DFT results

compound & symmetry & system & measured & method & electron affinity [eV] \\
\hline
Hf₄CP₄ & I4/mmm & (100) surface plane, film 4.5 angstroms in thickness & - & GGA-PBE & 3.88 \\
moganite (SiO₂) & - & (001) surface plane, film 13.7 angstroms in thickness & SiO2 (amorphous): electron affinity = 0.9 eV (298 K) & r²SCAN & 4.38 \\
Ga₂AlPAs₂ & Cm & (010) surface plane, film 5.9 angstroms in thickness & - & r²SCAN & 4.88 \\
Rb₃Bi & P6₃/mmc & (0001) surface plane, film 11.6 angstroms in thickness & - & revPBE+D3(BJ) & 1.92 \\
β-Ag₂Te & P2₁/c & (001) surface plane, film 3.9 angstroms in thickness & - & RPBE & 3.65 \\
hexagonal La₂O₃ & P3̄m1 & (0001) surface plane, film 18.1 angstroms in thickness & La2O3 (P-3m1): electron affinity = 1.9 eV & PBE+D3 & 1.48 \\
LiSrSb & Pnma & (010) surface plane, film 9.5 angstroms in thickness & - & LDA & 2.24 \\
theta-Al₂O₃ & - & (100) surface plane, film 5.8 angstroms in thickness & Al2O3 (phase not stated): electron affinity = 1.92 eV & GGA-PBEsol & 2.87 \\